formula & space group & case & method & remark & result \\
\hline
hexagonal La2O3 & P-3m1 & Si on La's site next to interstitial H, charge +2, C1 but nearly Cs symmetry, local vibrational mode: the 6th highest of 7 & r2SCAN & its lab check passed, but had no case like this; may depend on the cell's size and k-points & harmonic wavenumber 789 cm-1; ω_harm (defect ²⁸Si → ³⁰Si) 782 cm-1 \\
a 3-atom Mg cluster on monolayer h-BN & - & unreacted with the surface & PBEsol & the same calculation in r2SCAN+rVV10 missed its lab check & E(heaped or upright) − E(flat-lying) 0.08 eV \\
the reaction Al(CH3CH(CH2)CH3)3* → Al(CH3CH(CH2)CH3)2* + CH3CH(CH2)CH3* on Al/Ni-terminated NiAl(110) precovered with 2.4 Me-amd per nm² & - & 1.64 nm² cell, Me-amd: N,N'-dimethylacetamidinate & optB88-vdW//rev-vdW-DF2 & the same calculation in rev-vdW-DF2 missed its lab check on clean surfaces' barriers; it may split as it lands; the layer rearranges into a higher form than its reference, and a lower one may exist & forward activation barrier from the adsorbed reactant 0.88 eV \\
α-cristobalite SiO2(101) with 4.9 single silanols per nm² & - & band of the bend of OH bonded to Si (the lower in wavenumber of 2 such; one mode per cell) at the reacting site after the step O-HfCl3* + iPrOH → O-HfCl2(OiPr)* + HCl (earlier: HfCl4 binds at O-H and loses Cl as HCl), 1.6 nm² cell & r2SCAN+rVV10 & such values missed their lab check in r2SCAN+rVV10; the product may have lower forms & harmonic wavenumber 871 cm-1 \\
hawleyite (cadmium sulfide) & - & substitutional palladium impurity at the cadmium site & r2SCAN with HSE06 band edges & less sure for a partly filled d or f shell & ε(0/+) − Ev 0.71 eV; Ec − ε(0/+) 1.40 eV; ε(-/0) − Ev 1.70 eV; Ec − ε(-/0) 0.41 eV \\
reaction Ru(tmm)(CO)3* → Ru(CH2C(CH)CH2)(CO)3* + H* on Al-terminated RuAl(100) precovered with 5.0 C2H5 per nm² & - & 1.61 nm² cell, tmm: trimethylenemethane & rev-vdW-DF2 & this method missed its lab check on clean surfaces' barriers; it binds differently on the clean surface & transition-state energy relative to that on the clean surface, both referenced to the gas phase 2.38 eV \\
amorphous multicomponent oxide with In, Ga and Zn cations in a mole ratio of 4:2:3 & - & In atom (bonded to 5 O; to 6 O without the defect; 2.16 Å from the defect) at an O vacancy with one H 3.5 Å away (charge -1; as H on metal; the missing O was bonded to 3 In and 1 Zn; the metals nearest to the vacant site are In at 1.9 Å, In at 2.2 Å, In at 2.2 Å, In at 2.4 Å and Zn at 2.9 Å) & r2SCAN & not checked against measurements; a learned potential made the glass; it may ionize in a larger cell; metals trap two of the electrons, and in HSE06 such forms are almost never as stable as charge +1; without the cell's charged background, about 0.2 eV higher per unit of positive charge; with the core hole its sign may differ & In 1s binding energy shift in the initial-state approximation, relative to the In mean in the pristine film 0.33 eV; initial-state chemical shift of the In 1s XPS binding energy from the same atom's defect-free value 0.64 eV \\
the reaction SiH2I2* → SiH2I* + I* on Si-terminated CoSi2(111) precovered with 3.6 CO per nm² & - & 1.12 nm² cell & rev-vdW-DF2 & this method missed its lab check on clean surfaces' barriers & forward activation barrier from the adsorbed reactant 0.40 eV; activation energy of the reverse reaction from the separately adsorbed products 1.11 eV; transition-state energy relative to that on the clean surface, both referenced to the gas phase 0.00 eV \\
pristine anatase TiO₂(101) & - & O atom (bonded to Ru; one of 2 alike) of intact adsorbed RuO4, coverage 0.86 per nm² & r2SCAN ΔSCF on r2SCAN+rVV10 geometries & its lab check passed, but had no case like this & O 1s core-level shift excluding final-state screening, relative to the same line of the substrate 2.74 eV \\
wurtzite aluminum nitride & - & substitutional osmium impurity at the aluminum site, charge +3, spin 1, about C3v symmetry, nucleus: Os with 4 N at 1.86 to 1.90 Å, part of the defect and with the most spin & DD-PBE0 on HSE06 geometries & transition-metal guests' couplings missed their lab check; much of the isotropic part may be the PAW potential's error; the PAW potential made test molecules' isotropic parts too large; the orbital term is left out, and may be large; the isotropic part lacks core polarization & isotropic hyperfine parameter a of ¹⁸⁹Os -261 MHz \\
β-gallium oxide & C2/m, No. 12 & substitutional molybdenum impurity at the gallium site, on the Ga site with 4 O neighbours at a mean 1.84 Å, net spin 0 μB at charge +3 and 1 μB at charge +2, in a metastable form at charge +2 & r2SCAN & - & mass-weighted lattice relaxation ΔQ between the +3 and +2 charge states 4.01 amu^½ Å; largest single-atom relaxation between charge states +3 and +2 0.30 Å \\
aqueous-phase hydrolysis of the Si-N linkage by H₃O⁺ in the Si(OH)₃-N(CH₃)SiH₃ cluster representing SiCN & - & 3 further explicit waters, etchant at 1 mol/L, associative path & PBE0-D3(BJ)/SMD//B3LYP-D4 & this method missed its lab check; the change with temperature is unreliable; ωB97M-V's Si-N barriers are far below those from measured etch rates & log10 of the Eyring rate constant per bond (s⁻¹) at 80 °C and 1 M etchant 6.0; log10 of the Eyring rate constant per bond (s⁻¹) at 160 °C and 1 M etchant 5.4 \\
periclase (magnesium oxide) & - & lithium–vacancy complex (Li_{Mg}–V_{O}), charge 0, spin 1/2, about C4v symmetry, nucleus: O with 6 Mg at 2.09 to 2.13 Å, 2.09 Å from the atom with the most spin, mean of 4 alike & HSE06 & - & isotropic ¹⁷O hyperfine constant A_iso -18.3 MHz; ¹⁷O anisotropic HFCC A_aniso (A∥ = A_iso + 2A_aniso) -3.32 MHz; quadrupolar coupling constant χ of oxygen-17 -0.51 MHz; EFG asymmetry parameter η 0.81; spin density integrated over the atom's Voronoi cell 0.022 electrons; s-orbital spin population in the atom's PAW sphere 0.002 electrons \\
gas-phase dissociative ionization e⁻ + As(NEt2)2(OH) → As(NEt2)(OH)⁺ + NEt2 + 2 e⁻ & - & - & B2GP-PLYP-D3(BJ)//ωB97X-D3(BJ) & not checked against measurements & 0 K thermochemical threshold energy 8.54 eV \\
amorphous indium zinc oxide with an atomic In:Zn ratio of 1:1 & - & nearest metal to an H on metal at an O vacancy holding two H (charge 0) & HSE06 ΔSCF on r2SCAN geometries & not checked against measurements; a learned potential made the glass; some sites aren't minima in HSE06; some sites include a lasting rearrangement of the glass & average In 3d chemical shift at 8 indium sites from the mean indium binding energy in the defect-free film -0.02 eV; In 3d XPS binding-energy shift from the element's average in the defect-free film (lowest of 8 sites occupied by In) -0.20 eV; ΔBE(In 3d) relative to the In mean in the defect-free film (max of 8 In sites) 0.18 eV; dispersion (1 s.d.) of indium 3d core-level shifts among the 8 such sites occupied by indium 0.13 eV; average Zn 2p chemical shift at 5 zinc sites from the mean zinc binding energy in the defect-free film 0.10 eV; Zn 2p XPS binding-energy shift from the element's average in the defect-free film (lowest of 5 sites occupied by Zn) -0.21 eV \\
Zr impurity at the Sigma 11 (332) symmetric tilt boundary about [1-10] in fcc Cu & - & substituting for Cu 0.7 Å from the boundary plane, one solute atom per 1.20 nm² & r2SCAN & this method missed its lab check & segregation energy from substitutional solution in bulk copper (negative when the solute is bound) -0.39 eV \\
wurtzite zinc oxide & - & substitutional phosphorus impurity at the oxygen site, in the growth that favours it most, with chemical potentials relative to the elements of -0.73 eV for P and -3.28 eV for O & r2SCAN with HSE06 band edges & not checked against measurements & defect formation energy ΔHD,q (q = +2, EF = EV) 0.33 eV; defect formation energy ΔHD,q (q = +1, EF = EV) 1.28 eV \\
hafnon (hafnium silicate) & - & interstitial platinum atom & r2SCAN & the spin is unsure; a lower state may be missing & unpaired electron count at charge -4 0.0; μ_Pt in the PAW sphere at defect charge state q = +3 0.56 Bohr magnetons; μ_Pt in the PAW sphere at defect charge state q = +1 0.62 Bohr magnetons \\
amorphous gallium zinc oxide with an atomic Ga:Zn ratio of 1:2 & - & Zn atom (bonded to 4 O; 3.63 Å from the defect) at an O vacancy holding two H (charge 0; as two H on metals; the missing O was bonded to 1 Ga and 3 Zn; nearest metals Ga at 1.7 Å, Zn at 2.2 Å, Zn at 2.4 Å, Zn at 2.5 Å and Zn at 3.3 Å) & HSE06 on r2SCAN geometries & such values missed their lab check; a learned potential made the glass; includes a lasting rearrangement of the glass & zinc-67 quadrupolar coupling C_Q -11.7 MHz \\
reaction HN(CH3)2* → N(CH3)2* + H* on Al-terminated γ-TiAl(110) precovered with 17.5 Al per nm² & - & 1.37 nm² cell & r2SCAN+rVV10//rev-vdW-DF2 & not checked against measurements; the slab's lower magnetic state isn't used & reaction energy at infinite separation of the adsorbed species -0.41 eV \\
diffusion of Mo along the Σ3 (111) symmetric tilt grain boundary with a [1-10] tilt axis in bcc W & - & - & PBEsol & the same calculation in r2SCAN missed its lab check & Q ∥ [1-10] (incl. any defect formation) 2.09 eV; Q ∥ [11-2] (incl. any defect formation) 2.09 eV; minimum activation energy over directions, referenced to bulk diffusion -3.01 eV; activation energy in the easiest direction minus the bulk value, plus the segregation energy -3.12 eV \\
pristine Pd(111) & - & ordered monolayer of the amine C18H39N (R-NH2 → RNH2*, R = octadecyl), 5.09 molecules per nm², 1 per cell & rev-vdW-DF2 & not checked against measurements; r2SCAN+rVV10's magnetism here may be an artefact & monolayer formation energy per molecule from the uncoated substrate and the vapor (negative values favorable) -2.15 eV; ΔE_rxn per unit area (vs uncoated surface + gas, negative if exothermic) -10.9 eV/nm²; Φ_bare 5.60 eV \\
amorphous GeO2 & - & reaction Ge-O + NH3 → Ge-NH2 + H-O of one molecule with one Ge-O bond, at one 1.77 Å bond picked for a low transition state, with the attacked Ge bonded to 4 O, and the leaving O to 2 Ge at an angle of 114° to the bond & r2SCAN on r2SCAN+rVV10 geometries & barely checked against measurements; a learned potential made the glass; probably about 0.2 eV too low, to judge by coupled cluster on molecules & ΔE‡ (relative to the separated gas molecule and glass) 0.14 eV; activation energy Ea from the lowest-energy pre-reaction state at the bond 0.62 eV \\
In atom dissolved interstitially in amorphous LaAlO₃ & - & mean over cells' lowest sites & PBEsol on r2SCAN geometries & not checked against measurements; a learned potential made the glass; charge or spin leaves the guest in some cells & ε(0/+) − Ev 3.13 eV \\